| compound | symmetry | system | functional | mean isomer shift against CaSnO3 or SnO2 [mm/s] |
|---|---|---|---|---|
| Cs3CuSn4 | Pmmn | 119Sn Mössbauer spectrum | r2SCAN | 2.27 |
| intermetallic In₃Sn₃Bi | P1̄, No. 2 | Sn-119 Mossbauer data | r2SCAN | 2.60 |
| intermetallic Ba₂Au₄Sn₃Bi | P4̄m2, No. 115 | Sn-119 Mossbauer data | r2SCAN | 2.10 |
| Y3Au2Sn4 | C2/m | 119Sn Mössbauer spectrum | r2SCAN | 1.85 |
| intermetallic Y₃Ni₆Sn₅ | Immm, No. 71 | Sn-119 Mossbauer data | r2SCAN | 1.67 |
| intermetallic La₂ScPd₃Sn₄ | P4̄m2, No. 115 | Sn-119 Mossbauer data | r2SCAN | 1.78 |
| intermetallic Sc₂AgSn₃ | C2/c, No. 15 | Sn-119 Mossbauer data | r2SCAN | 2.10 |
| Cs₂ZnSn₃Se₈ (cesium zinc tin selenide) | P2₁2₁2₁, No. 19 | Sn-119 Mossbauer data | r²SCAN+rVV10 | 1.59 |